Formula, Space group, System, Theory, Remark, Arrhenius activation energy at 300 °C of the net-transport (not tracer) diffusivity of Co [eV], Activation volume of the net-transport (not tracer) diffusivity of Co [atomic volumes]
CoSi₂ (cobalt disilicide), Fm-3m, 0.2 atomic percent excess cobalt, r2SCAN + transition-state theory with r2SCAN vibrations, this method missed its lab check on diffusion in compounds; a lower path may exist, 2.68, 0.52